DFT results

We ran PBEsol on FeCoNi$_2$B$_2$ (1 1 0) in Fmm2, no. 42 (thickness t = 7.2 Å) and found that its D(E) averaged from about 0.2 eV below to about 0.2 eV above E$_F$ is 0.904 states/eV per atom, its spin polarization P close to the Fermi level is -45.19 % and its maximum spin magnetic moment on a single atom is 2.546 μ_B.
We ran PBEsol on ordered Ga$_{0.5}$Al$_{0.5}$Sb (0 1 0) in Cm, no. 8 (thickness t = 11.0 Å) and found that its D(E) averaged from about 0.2 eV below to about 0.2 eV above E$_F$ is 0.378 states/eV per atom.
We ran WC+SOC on rock-salt HfN (0 0 1) (thickness t = 11.3 Å) and found that its D(E) averaged from about 0.2 eV below to about 0.2 eV above E$_F$ is 0.308 states/eV per atom.
We ran PBEsol on theta-TaN in P-6m2, no. 187 and found that its D(E) averaged from about 0.2 eV below to about 0.2 eV above E$_F$ is 0.035 states/eV per atom.
We ran r2SCAN on the (110) surface of AgPb in Pm-3m (15.5 Å film) and found that its D(E) averaged from about 0.2 eV below to about 0.2 eV above E$_F$ is 0.450 states/eV per atom.
We ran PBEsol on Fe$_3$Co (0 1 0) in Cmmm, no. 65 (thickness t = 5.9 Å) (remark: doubtful) and found that its D(E) averaged from about 0.2 eV below to about 0.2 eV above E$_F$ is 0.903 states/eV per atom.
We ran PBE+D3(BJ) on Zr$_2$S$_2$SeTe in Pm, no. 6 (remark: doubtful) and found that its D(E) averaged from about 0.2 eV below to about 0.2 eV above E$_F$ is 0.128 states/eV per atom.
We ran LDA on MnS (1 1 0) in Fm-3m, no. 225 (thickness t = 8.5 Å) (remark: doubtful) and found that its D(E) averaged from about 0.2 eV below to about 0.2 eV above E$_F$ is 0.857 states/eV per atom and its spin polarization P close to the Fermi level is -35.26 %.
We ran r2SCAN on the (010) surface of PtNiGeSi in P21/m (5.3 Å film) and found that its D(E) averaged from about 0.2 eV below to about 0.2 eV above E$_F$ is 0.538 states/eV per atom.
When TaNbCN (11-20) in R3m, no. 160 (thickness t = 7.9 Å) is calculated with PBE, the D(E) averaged from about 0.2 eV below to about 0.2 eV above E$_F$ is 0.404 states/eV per atom.
We ran PBE on B20 CrSi (0 0 1) (thickness t = 9.1 Å) (remark: doubtful) and found that its D(E) averaged from about 0.2 eV below to about 0.2 eV above E$_F$ is 1.000 states/eV per atom.
When ordered Ga$_{0.5}$Al$_{0.5}$ (10-10) in R-3m, no. 166 (thickness t = 6.7 Å) is calculated with PBE (remark: doubtful), the D(E) averaged from about 0.2 eV below to about 0.2 eV above E$_F$ is 0.394 states/eV per atom.
We ran PBEsol on the (10-10) surface of VMoN2 in P-3m1 (7.2 Å film) and found that its D(E) averaged from about 0.2 eV below to about 0.2 eV above E$_F$ is 0.638 states/eV per atom.
When FeB-type TiSi is calculated with rev-vdW-DF2, the D(E) averaged from about 0.2 eV below to about 0.2 eV above E$_F$ is 0.297 states/eV per atom.
When HfWO$_4$ (0 1 0) in Cmmm, no. 65 (thickness t = 7.0 Å) is calculated with PBE, the D(E) averaged from about 0.2 eV below to about 0.2 eV above E$_F$ is 0.656 states/eV per atom.
We ran LDA on La2HgPbSi2 (lanthanum mercury lead silicide) in Imm2 and found that its D(E) averaged from about 0.2 eV below to about 0.2 eV above E$_F$ is 0.355 states/eV per atom.
When the (11-20) surface of RuIr in P-6m2 (6.8 Å film) is calculated with PBE, the D(E) averaged from about 0.2 eV below to about 0.2 eV above E$_F$ is 1.439 states/eV per atom.
We ran LDA on a (10-10) film of TiCrSb2 (about 14 Å thick, with As for the outermost Sb) and found that its D(E) averaged from about 0.2 eV below to about 0.2 eV above E$_F$ is 0.661 states/eV per atom, its spin polarization P close to the Fermi level is 14.67 % and its maximum spin magnetic moment on a single atom is 2.678 μ_B.
When PbCdSnTe$_3$ in P3m1, no. 156 is calculated with r2SCAN, the D(E) averaged from about 0.2 eV below to about 0.2 eV above E$_F$ is 0.023 states/eV per atom.
We ran PBE on CaF2-type CoSi$_2$ (1 1 1) (thickness t = 15.5 Å) and found that its D(E) averaged from about 0.2 eV below to about 0.2 eV above E$_F$ is 0.466 states/eV per atom.
When NaCl-type LuSe is calculated with PBEsol, the D(E) averaged from about 0.2 eV below to about 0.2 eV above E$_F$ is 0.461 states/eV per atom and the Fermi velocity averaged over the Fermi surface is 8.766 10⁵ m/s.
We ran LDA on the (110) surface of Mn2FeNi in P4mm (3.5 Å film) and found that its D(E) averaged from about 0.2 eV below to about 0.2 eV above E$_F$ is 1.382 states/eV per atom, its spin polarization P close to the Fermi level is -29.84 % and its maximum spin magnetic moment on a single atom is 3.405 μ_B.
We ran r2SCAN on TiNbAl$_6$ (0 1 0) in C2/m, no. 12 (thickness t = 3.8 Å) and found that its D(E) averaged from about 0.2 eV below to about 0.2 eV above E$_F$ is 0.809 states/eV per atom.
We ran PBE on TeS$_3$ (1 1 1) in Im-3m, no. 229 (thickness t = 4.8 Å) (remark: doubtful) and found that its D(E) averaged from about 0.2 eV below to about 0.2 eV above E$_F$ is 0.092 states/eV per atom.
We ran PBEsol on the (11-20) surface of BaHfO2 in R3m (3.7 Å film) and found that its D(E) averaged from about 0.2 eV below to about 0.2 eV above E$_F$ is 0.532 states/eV per atom.
We ran BLYP on the (001) surface of B20 MnSi in P213 (4.5 Å film) and found that its D(E) averaged from about 0.2 eV below to about 0.2 eV above E$_F$ is 0.644 states/eV per atom, its spin polarization P close to the Fermi level is -24.81 % and its maximum spin magnetic moment on a single atom is 2.879 μ_B.
We ran PBEsol on Fe$_2$Co in Fmmm, no. 69 (remark: doubtful) and found that its D(E) averaged from about 0.2 eV below to about 0.2 eV above E$_F$ is 0.795 states/eV per atom.
We ran PBE on MnCo$_2$Au (1 1 0) in Pmm2, no. 25 (thickness t = 8.6 Å) and found that its D(E) averaged from about 0.2 eV below to about 0.2 eV above E$_F$ is 0.845 states/eV per atom, its spin polarization P close to the Fermi level is -65.11 % and its maximum spin magnetic moment on a single atom is 3.794 μ_B.
We ran PBEsol on YMnAl (1 0 0) in P4/nmm, no. 129 (thickness t = 4.2 Å) (remark: doubtful) and found that its D(E) averaged from about 0.2 eV below to about 0.2 eV above E$_F$ is 0.893 states/eV per atom.
When CoNiSi$_4$ in R-3m, no. 166 is calculated with LDA, the D(E) averaged from about 0.2 eV below to about 0.2 eV above E$_F$ is 0.181 states/eV per atom.
When Ni$_3$Al$_4$ in C2/m, no. 12 is calculated with LDA, the D(E) averaged from about 0.2 eV below to about 0.2 eV above E$_F$ is 0.490 states/eV per atom.
We ran PBE on the (100) surface of FeCl2 in P42/mnm (5.9 Å film) (remark: not the ground state; doubtful) and found that its D(E) averaged from about 0.2 eV below to about 0.2 eV above E$_F$ is 0.891 states/eV per atom.